Computed values

Q: What does RPA@r2SCAN give for Cu3AgO4 (Cmmm)?
A: The total energy with respect to the Fmmm-ordered phase is 25.57 meV per atom.